Calculated properties

La3Rh2In3 (P31m), mercury incorporated on the indium sublattice, on 1 of 9 sublattice sites | r2SCAN | lattice constant a 7.728 Å | unit-cell parameter c 3.963 Å | mean distance between the dopant and its 10 nearest neighbours 3.286 Å | volume change per atom -0.321 %
MoSi7C8 (I-4m2) | r2SCAN | lattice constant a 6.259 Å | unit-cell parameter c 8.851 Å
Sn4Si4CGe7 (Cm), gallium incorporated on the tin sublattice (site 3 of 4), 12.5% Ga-doped | r2SCAN | lattice constant a 27.32 Å | unit-cell edge length b 3.936 Å | unit-cell parameter c 6.977 Å | average nearest-neighbor distance at the doped site 2.070 Å | volume change per atom -1.722 %
Na2H4BO4Cl (P4/nmm) | HSE06 | lattice constant a 7.279 Å | unit-cell parameter c 4.818 Å | density 2.085 g/cm3 | mean nearest-neighbor separation 1.368 Å | B–neighbour distance averaged over the 4 closest atoms 1.479 Å; vs measured: a = 7.26, c = 4.85 Å (teepleite), density = 2.076 g/cm³ (teepleite, measured specific gravity)
GaTaO4 (Pnc2) | HSE06 | lattice constant a 4.936 Å | unit-cell edge length b 4.634 Å | unit-cell parameter c 5.574 Å | density 8.197 g/cm3 | mean nearest-neighbor separation 1.926 Å | minimum interatomic distance 1.898 Å
ordered Mg0.8Zn0.2Rh (P4/mmm) | r2SCAN | lattice constant a 3.071 Å | unit-cell parameter c 15.34 Å | density 7.776 g/cm3 | mean nearest-neighbor separation 2.650 Å | minimum interatomic distance 2.597 Å
LaAlTe2 (Pm) | r2SCAN | lattice constant a 4.519 Å | unit-cell edge length b 4.423 Å | unit-cell parameter c 6.360 Å
K2LiSb (Cmcm) | r2SCAN | lattice constant a 10.54 Å | unit-cell edge length b 8.635 Å | unit-cell parameter c 6.267 Å